{"compound": "amorphous Si48N40H12 at 2.403 g/cm³", "method": "r²SCAN with HSE06's shift", "remark": "a learned potential made the glass; this method failed a lab check: refractive index", "refractive index at 633 nm": 2.469}